DFT results

pristine Cu(111) against hydroxylated m-ZrO2(-111) carrying 4.5 μ-OH per nm², initial uptake of HfCl4 after the inhibitor bis(dimethylamino)dimethylsilane (100 Pa; a layer with a one-molecule gap in each cell wherever it stays), precursor supplied at 10 Pa by transition-state theory on optB88-vdW//r2SCAN+rVV10 (no better than guessing on published processes) (remark: r2SCAN+rVV10 missed its lab check on sticking probabilities; first steps on ideal surfaces, not a film's selectivity; the limits are for a further step that takes 1 s or no time; this approach missed its lab check on selectivity; uptake on ZrO2 may be too high) -> lower bound on log10 of the ratio of uptake rates, Cu(111) to ZrO2, at 150 °C -8.1, lower bound on log10 of the ratio of uptake rates, Cu(111) to ZrO2, at 250 °C -9.6, upper limit of the log10 uptake-rate ratio Cu(111)/ZrO2 at 150 °C 0.0, upper limit of the log10 uptake-rate ratio Cu(111)/ZrO2 at 250 °C 0.0